Simulation summary

hydroxylated monoclinic HfO2(-111), with 2.3 terminal OH and 2.3 bridging OH per nm², O atom (bonded to C and Hf; one of 2 alike) of intact adsorbed Hf(OiPr)4, coverage 0.57 per nm² | r²SCAN ΔSCF on r²SCAN+rVV10 geometries (remark: its lab check passed, but had no case like this) | O 1s core-level binding energy (CLBE, from the surface's pre-adsorption vacuum level, aligned to one measured peak) 535.67 eV | O 1s BE shift from the substrate signal 0.47 eV | O 1s XPS shift due to initial-state effects, measured from the substrate's own peak -0.27 eV | O 1s final-state shift vs. the substrate line 0.74 eV
amorphous SiO$_2$ terminated with 2.1 OSiMe3 and 2.1 OH per nm², O atom (in C7H6O; bonded to C, and to Si of the surface) of reacted benzaldehyde (turned into C8H9O (with CH3 from the slab, on Si)), 0.69 nm⁻² coverage | PBEsol ΔSCF on r²SCAN+rVV10 geometries (remark: its lab check passed, but had no case like this; one small patch, and a learned potential made the glass; the surface is metastable, as it has a lower form; other products may be lower) | O 1s core-level binding energy (CLBE, from the surface's pre-adsorption vacuum level, aligned to one measured peak) 536.84 eV | O 1s BE shift from the substrate signal -0.70 eV
a-Al$_2$O$_3$ (7.2 F/nm²), surface O atom (bonded to O and 3 Al; 3.6 Å below the adsorbate-free surface's top heavy atom) beside reacted F2 (split into 2 × F (on Al)), 0.90 nm⁻² coverage | r²SCAN ΔSCF on r²SCAN+rVV10 geometries (remark: its lab check passed, but had no case like this; one small patch, and a learned potential made the glass; the surface is metastable, as it has a lower form; other products may be lower; less sure, as electrons probably drifted into a level that the hole pulls down) | O 1s core-level binding energy (CLBE, from the surface's pre-adsorption vacuum level, aligned to one measured peak) 539.28 eV | O 1s BE shift from the substrate signal 1.56 eV | O 1s final-state shift vs. the substrate line -0.63 eV